Calculated properties

Ag<sub>2</sub>CaCl<sub>4</sub> (#65)
functional: r²SCAN+rVV10
crystallographic density D<sub>x</sub>: 3.96 g/cm3
energy above the lowest-energy combination of other phases: 29 meV/atom
crystal binding energy relative to isolated atoms: 3.53 eV per atom

Li2NiO3 (C2/m)
functional: r2SCAN
crystallographic density D<sub>x</sub>: 4.24 g/cm3
energy above the lowest-energy combination of other phases: -81 meV/atom
crystal binding energy relative to isolated atoms: 4.39 eV per atom

PdNaKTe<sub>2</sub> (#36), spin polarization neglected
functional: r2SCAN
crystallographic density D<sub>x</sub>: 4.37 g/cm3
crystal binding energy relative to isolated atoms: 2.94 eV per atom

Bi<sub>2</sub>I<sub>5</sub>Cl (#8)
functional: r²SCAN+rVV10
crystallographic density D<sub>x</sub>: 5.40 g/cm3
crystal binding energy relative to isolated atoms: 2.30 eV per atom

HfGdH<sub>4</sub> (#123)
functional: r2SCAN
crystallographic density D<sub>x</sub>: 9.22 g/cm3
energy above the lowest-energy combination of other phases: 3 meV/atom
crystal binding energy relative to isolated atoms: 3.92 eV per atom
density of states at the Fermi energy: 0.15 per eV per atom

AgLi<sub>15</sub>S<sub>8</sub> (#216)
functional: r²SCAN+rVV10
crystallographic density D<sub>x</sub>: 2.09 g/cm3
crystal binding energy relative to isolated atoms: 3.59 eV per atom

ZrIBr (#62)
functional: rev-vdW-DF2
crystallographic density D<sub>x</sub>: 5.75 g/cm3
energy above the lowest-energy combination of other phases: 8 meV/atom

Bi<sub>2</sub>Sn<sub>2</sub>Na (#166)
functional: r²SCAN+rVV10
crystallographic density D<sub>x</sub>: 7.11 g/cm3
energy above the lowest-energy combination of other phases: 49 meV/atom
crystal binding energy relative to isolated atoms: 2.74 eV per atom
density of states at the Fermi energy: 0.47 per eV per atom

LiC (#166)
functional: r2SCAN
crystallographic density D<sub>x</sub>: 1.80 g/cm3
crystal binding energy relative to isolated atoms: 4.48 eV per atom
density of states at the Fermi energy: 0.008 per eV per atom
experimental value: LiC (orthorhombic, Immm): density = 1.3 g/cm³

PbKF<sub>3</sub> (#161)
functional: r2SCAN
crystallographic density D<sub>x</sub>: 5.24 g/cm3
energy above the lowest-energy combination of other phases: 7 meV/atom
crystal binding energy relative to isolated atoms: 3.96 eV per atom

KCaF3 (Pm-3m)
functional: r²SCAN+rVV10
crystallographic density D<sub>x</sub>: 2.66 g/cm3
energy above the lowest-energy combination of other phases: 41 meV/atom
crystal binding energy relative to isolated atoms: 4.88 eV per atom
experimental value: KCaF3 (Pnma): density = 2.67 g/cm³ (single crystal, laser host, lightly Yb-doped)

gamma-GaSe (#160)
functional: r²SCAN+D4
crystallographic density D<sub>x</sub>: 5.01 g/cm3
energy above the lowest-energy combination of other phases: -92 meV/atom
experimental value: GaSe (hexagonal): density = 5.03 g/cm³ (300 K)

Ta<sub>2</sub>Si<sub>3</sub>Te (#63)
functional: r²SCAN+rVV10
crystallographic density D<sub>x</sub>: 8.89 g/cm3
energy above the lowest-energy combination of other phases: 124 meV/atom
crystal binding energy relative to isolated atoms: 5.97 eV per atom
density of states at the Fermi energy: 0.32 per eV per atom

La<sub>2</sub>Li<sub>2</sub>Ge<sub>3</sub> (#63)
functional: r²SCAN+rVV10
crystallographic density D<sub>x</sub>: 5.62 g/cm3
energy above the lowest-energy combination of other phases: -11 meV/atom
crystal binding energy relative to isolated atoms: 4.23 eV per atom
density of states at the Fermi energy: 0.15 per eV per atom

LiAs<sub>3</sub>O<sub>4</sub>Cl<sub>2</sub> (#1)
functional: r2SCAN
crystallographic density D<sub>x</sub>: 3.66 g/cm3
energy above the lowest-energy combination of other phases: 37 meV/atom
crystal binding energy relative to isolated atoms: 3.75 eV per atom

Cr<sub>2</sub>CaAs<sub>2</sub> (#139)
functional: r2SCAN
crystallographic density D<sub>x</sub>: 5.03 g/cm3
energy above the lowest-energy combination of other phases: 36 meV/atom
crystal binding energy relative to isolated atoms: 3.61 eV per atom
density of states at the Fermi energy: 0.48 per eV per atom

Hf<sub>2</sub>CaN<sub>3</sub> (#194)
functional: PBEsol
crystallographic density D<sub>x</sub>: 9.93 g/cm3
density of states at the Fermi energy: 0.19 per eV per atom

CuPtBa<sub>2</sub> (#194)
functional: PBEsol
crystallographic density D<sub>x</sub>: 6.35 g/cm3
density of states at the Fermi energy: 1.12 per eV per atom

AlMg<sub>2</sub>LiS<sub>4</sub> (#82)
functional: r2SCAN
crystallographic density D<sub>x</sub>: 2.07 g/cm3

LiMg2Ga (Fm-3m)
functional: PBE
crystallographic density D<sub>x</sub>: 2.79 g/cm3
energy above the lowest-energy combination of other phases: -2 meV/atom
crystal binding energy relative to isolated atoms: 1.99 eV per atom
density of states at the Fermi energy: 0.28 per eV per atom

Cr2UO6 (P-31m)
functional: r2SCAN
crystallographic density D<sub>x</sub>: 7.29 g/cm3
energy above the lowest-energy combination of other phases: -24 meV/atom
crystal binding energy relative to isolated atoms: 6.09 eV per atom
experimental value: Cr2UO6 (phase not stated): density = 7.31 g/cm³ (calculated from X-ray cell, powder X-ray diffraction)

Ruddlesden–Popper SnCs<sub>2</sub>I<sub>2</sub>Cl<sub>2</sub>
functional: r²SCAN+rVV10
crystallographic density D<sub>x</sub>: 4.06 g/cm3
energy above the lowest-energy combination of other phases: -8 meV/atom
crystal binding energy relative to isolated atoms: 3.11 eV per atom

AlCuGeS<sub>4</sub> (#82)
functional: rev-vdW-DF2
crystallographic density D<sub>x</sub>: 3.46 g/cm3
energy above the lowest-energy combination of other phases: -2 meV/atom
experimental value: AlCuGeS4 (tetragonal): density = 3.4 g/cm³ (calculated from lattice parameters, X-ray)

MgPbGe<sub>2</sub>O<sub>6</sub> (#15)
functional: r2SCAN
crystallographic density D<sub>x</sub>: 6.14 g/cm3
energy above the lowest-energy combination of other phases: 6 meV/atom
crystal binding energy relative to isolated atoms: 4.93 eV per atom

RuH<sub>3</sub> (#221)
functional: r2SCAN
crystallographic density D<sub>x</sub>: 7.84 g/cm3
energy above the lowest-energy combination of other phases: 309 meV/atom
crystal binding energy relative to isolated atoms: 3.02 eV per atom
density of states at the Fermi energy: 0.34 per eV per atom

baddeleyite-type TiO<sub>2</sub>
functional: r2SCAN
crystallographic density D<sub>x</sub>: 4.57 g/cm3
energy above the lowest-energy combination of other phases: 41 meV/atom
crystal binding energy relative to isolated atoms: 6.74 eV per atom
experimental value: density = 4.72 g/cm³ (akaogiite); TiO2 (phase not stated): cohesive energy = 6.3 eV per atom (298 K)

ZnNi3O6 (R3)
functional: r²SCAN+U
crystallographic density D<sub>x</sub>: 6.08 g/cm3
energy above the lowest-energy combination of other phases: 68 meV/atom

NaPbBiF6 (P3)
functional: r2SCAN
crystallographic density D<sub>x</sub>: 7.23 g/cm3
energy above the lowest-energy combination of other phases: -1 meV/atom
crystal binding energy relative to isolated atoms: 3.97 eV per atom

ReTlO<sub>4</sub> (#4), spin polarization neglected
functional: r2SCAN
crystallographic density D<sub>x</sub>: 6.60 g/cm3
crystal binding energy relative to isolated atoms: 5.14 eV per atom
experimental value: ReTlO4 (phase not stated): density = 6.89 g/cm³

MoHfP (#189)
functional: r2SCAN
crystallographic density D<sub>x</sub>: 10.83 g/cm3
energy above the lowest-energy combination of other phases: -76 meV/atom
crystal binding energy relative to isolated atoms: 6.16 eV per atom
density of states at the Fermi energy: 0.33 per eV per atom

ZrCu<sub>2</sub>Cl<sub>6</sub> (#147)
functional: r²SCAN+D4
crystallographic density D<sub>x</sub>: 3.46 g/cm3
energy above the lowest-energy combination of other phases: 20 meV/atom

In<sub>2</sub>MgSe<sub>4</sub> (#166)
functional: r²SCAN+rVV10
crystallographic density D<sub>x</sub>: 4.98 g/cm3
crystal binding energy relative to isolated atoms: 3.47 eV per atom